Within r2SCAN, As substituting for Se (site 1 of 3) in Rb2Sb2SSe3 (P1) (1 in 12) is found to have a substitution energy of 1.8 eV.
Within r2SCAN, Nb substituting for Mg in Mg2Si (Fm-3m) (2.5% Nb) is found to have a unit-cell parameter a of 6.328 Å, a ⟨d$_{NN}$⟩ (dopant site, 4-fold coordination) of 2.646 Å and a relative change in volume per atom of -0.491 %.